Calculated properties

| Compound | Space group | Functional | Atomic volume [Å³/atom] |
|---|---|---|---|
| AuGaZrO4 | C2/m | DFT-r2SCAN | 12.6 |
| Zr2Ta2Mn3 | P6/mmm | DFT-r2SCAN | 17.3 |